When Al on Zn's site near the interface of amorphous Al2O3 on amorphous InGaZn4O7 (6.9 Å into the amorphous InGaZn4O7 from interface 2, at a site bonded to 4 O) is calculated with DFT (r2SCAN) (remark: one site in one model; shallow levels aren't counted), the q for E<sub>VBM</sub> ≤ E<sub>F</sub> ≤ E<sub>CBM</sub> in a-InGaZn<sub>4</sub>O<sub>7</sub> is 1 e.